Computed values

[DD-PBE0 on r2SCAN+rVV10 cells] amorphous Al2O3 (remark: a learned potential made the glass): calculated band gap measured between the tail-state edges = 7.41 eV